Crystal & Space group & System & Theory & δ(Sn) relative to CaSnO$_3$ or SnO$_2$ [mm/s] & Sn quadrupole splitting [mm/s] & Sn-site V$_{zz}$ [×10²¹ V/m²] & tin electric field gradient (EFG) asymmetry parameter \\
\hline
BaSnV$_2$O$_8$ & P$\bar{3}$ & 119Sn Mössbauer spectroscopy & r²SCAN & -0.06 & 0.37 & -4.43 & 0.00 \\
BaSn$_2$Bi & Cmcm & 119Sn Mössbauer spectroscopy & r2SCAN+rVV10 & 2.66 & 1.24 & -14.2 & 0.55 \\
GdAuSn & P6$_3$mc & 119Sn Mössbauer spectroscopy & r²SCAN & 1.74 & -0.69 & 8.35 & 0.01 \\
La6SnAs2Se3 & C2/m & 119Sn Mössbauer spectrum & r2SCAN+rVV10 & 2.02 & 0.08 & -0.97 & 0.39 \\
Ca$_2$CdSnBr$_8$ & P2/m & 119Sn Mössbauer spectroscopy & r2SCAN+rVV10 & 4.27 & 0.19 & -2.20 & 0.47 \\
Ba$_2$Pd$_4$GaSn & P$\bar{3}$m1 & 119Sn Mössbauer spectroscopy & r²SCAN & 1.64 & -1.26 & 15.2 & 0.00 \\
Ba$_3$GaSn$_2$O$_9$ & P$\bar{3}$m1 & 119Sn Mössbauer spectroscopy & r²SCAN & 0.06 & 0.01 & -0.148 & 0.00 \\
BaCa$_2$SnI$_8$ & P2/m & 119Sn Mössbauer spectroscopy & r2SCAN+rVV10 & 4.06 & -0.29 & 3.42 & 0.40 \\
BaPdZnSn2 & I-4m2 & 119Sn Mössbauer spectrum & r²SCAN & 1.95 & -0.94 & 11.3 & 0.16 \\
SnSbSe$_2$Br & P2$_1$/m & 119Sn Mössbauer spectroscopy & r2SCAN+rVV10 & 3.59 & 0.78 & -9.28 & 0.25 \\
BaAu$_2$SnSb & I$\bar{4}$m2 & 119Sn Mössbauer spectroscopy & r2SCAN+rVV10 & 2.47 & 1.64 & -19.8 & 0.00 \\
AgBiSnS$_3$ & P2$_1$/m & 119Sn Mössbauer spectroscopy & r2SCAN+rVV10 & 3.76 & -0.51 & 6.09 & 0.17 \\
Ag5Sn2Se7 & C2 & 119Sn Mössbauer spectrum & r2SCAN+rVV10 & 1.76 & -0.73 & 8.74 & 0.13 \\
ZrNbSnC & P$\bar{3}$m1 & 119Sn Mössbauer spectroscopy & r²SCAN & 2.00 & 2.32 & -28.0 & 0.00 \\
BaPt$_2$AlSn & P2$_1$/m & 119Sn Mössbauer spectroscopy & r²SCAN & 1.83 & -0.32 & 3.87 & 0.21 \\
MgPtSn2 & Cmcm & 119Sn Mössbauer spectrum & r²SCAN & 2.06 & -0.53 & 6.39 & 0.12 \\